Computed values

Calculations on the cleavage of the Ge-O bond in the Ge model cluster GeH2(GeH3)-OH by aqueous HF (3 extra explicit H2O, [etchant] = 1 M, associative pathway) with LC-ωPBE-D3(BJ)/SMD//B3LYP-D4 (remark: this method missed its lab check) yield a relative Gibbs energy of the pre-reactive complex (25 °C, separated reactants as zero) of 15.2 kJ/mol, a Gibbs activation energy ΔG‡ of TS1 measured from the separate reactants (4 H transfers with formation of the Ge-F bond, 25 °C) of 64.0 kJ/mol, a free energy of the adduct intermediate relative to the isolated reactants at 25 °C of 11.5 kJ/mol and a product-complex free energy at 25 °C, referenced to the free reactants of 10.5 kJ/mol.
Calculations on the reaction RhCl(PF3)2(g) + 2 N2O(g) → Rh(s) + 2 POF3(g) + 1/2 Cl2(g) + 2 N2(g) with optB88-vdW//rev-vdW-DF2 (remark: this method missed its lab check, putting depositions too far uphill) yield a ZPE-uncorrected reaction energy (electronic energies only) of -5.48 eV, a reaction free energy at 200 °C with each gas at 1 bar of -6.43 eV, a reaction free energy at 300 °C with each gas at 1 bar of -6.60 eV and a reaction free energy at 400 °C with each gas at 1 bar of -6.77 eV.
With r²SCAN, we obtain for an H-occupied O vacancy in amorphous Ga-Zn oxide with Ga:Zn = 2:1 (charge state -1, H bonded to Ga (1.54 Å), closest O 2.58 Å away from H) (remark: a learned potential made the glass; this method's wavenumbers just missed their lab check) a highest harmonic wavenumber of H of 1956 cm⁻¹ and a H Bader charge of -0.35 e.
With HSE06, we obtain for the point defect W_i in 1T-HfS2 in P-3m1, #164 (remark: a lower state may be missing; a less sure level; this method missed its lab check on levels) a luminescence band width at 300 K for capture of an electron by the defect with charge +3 of 0.34 eV.
With HSE06 on r2SCAN geometries, we obtain for an O atom (bonded to 2 In and 1 Ga; 2.52 Å from the defect) at an O vacancy holding one H (charge -1; as H on metal; the missing O was bonded to 3 In and 1 Ga; nearest metals Ga at 1.6 Å, In at 1.7 Å, In at 2.3 Å, In at 2.5 Å and Ga at 3.7 Å) in amorphous In-Ga-Zn-O (In:Ga:Zn = 3:2:1) (remark: such values missed their lab check; a learned potential made the glass; it may ionize in a larger cell; metals trap two of the electrons, and in HSE06 such forms are almost never as stable as charge +1) a ¹⁷O QCC (C_Q) of 5.64 MHz.
With transition-state theory on rev-vdW-DF2//r2SCAN+rVV10, we obtain for TiBr4 adsorbed on bare Cu(111) (0.88 nm² cell, gas at 10 Pa) (remark: this method missed its lab check on desorption) a log10 of the equilibrium fractional coverage by the intact molecule at 250 °C, ignoring reactions of -1.2.
Calculations on the N_O-N_O associate in anatase (O2Ti) (energetically preferred configuration in each charge state) with HSE06 (remark: not checked against measurements) yield a change in charged-state formation energy at EF = VBM, q = +2, hydrostatic ΔV/V = -1.5% of 224 meV, a change in defect formation energy at -2% biaxial strain in the (001) plane for charge state +2, with the Fermi level at the VBM of 77 meV and a formation energy at -1% strain under [100] uniaxial stress relative to the unstrained crystal, charge state +2, energetically most favourable orientation, Fermi level at the valence band maximum of -60 meV.
With rev-vdW-DF2//r2SCAN+rVV10, we obtain for the reaction Zr* + 4 F* + 2 H(Me2amd)(g) → Zr vacancy + ZrF2(Me2amd)2(g) + 2 HF(g) (Me2amd = N,N'-dimethylacetamidinate) at a top Zr atom (originally bonded to 6 F) on β-phase ZrF4(100) (surface area of 1.54 nm² per cell) (remark: r2SCAN+rVV10 missed its lab check on which materials etch) an overall ΔE per removed atom of 3.45 eV.
Calculations on cubic NaTl in Fd-3m, #227 (geometry optimized at the r²SCAN level) with HSE06 (remark: the lattice has imaginary phonons at 295 K in one or more functionals) yield a Fermi velocity averaged over the Fermi surface of 8.32 ×10⁵ m/s.
With B2GP-PLYP-D3(BJ)//ωB97X-D3(BJ), we obtain for the gas-phase dissociative ionization e⁻ + Mo(C4H6)(CO) → Mo(C4H6) + CO⁺ + 2 e⁻ (ligand: butadiene) (remark: not checked against measurements; a ground state's spin is unsure) a thermochemical reaction threshold ΔE(0 K) of 16.41 eV.
Calculations on a surface Ru atom (bonded to H, O and 9 Ru; 1.1 Å below the adsorbate-free surface's top heavy atom; one of 2 alike) beside reacted BH3 (split into BH2 (on O and Ru) and H (on Ru)) on Ru(0001), with a quarter layer of O in hcp hollows (2×2) (coverage 0.99 per nm²) with r2SCAN on r2SCAN+rVV10 geometries (remark: other products may be lower) yield a ground-state QTAIM charge of Ru of 0.31 e, a final-state partial charge on Ru from Bader analysis, including the charge of the core hole of -0.02 e and a difference between the highest and lowest initial-state Ru 3d5/2 shifts of like atoms of 0.05 eV.
With r2SCAN-D4/SMD//B3LYP-D4 with no outer waters, we obtain for the aqueous conversion of [Sc(HO2)3(H2O)3] (distorted dodecahedral, singlet, ligand bound by 3 O and 2 OH, protonated at O and coordinated O ×2) to [Sc(HO2)3(H2O)2] (pentagonal bipyramidal, singlet, ligand bound by 3 O and 2 OH, protonated at O and coordinated O ×2) (balanced by liquid water; ligand, in any protonation state: peroxide) (remark: not checked against measurements) a change in standard Gibbs free energy at 25 °C of 0.0 kJ/mol.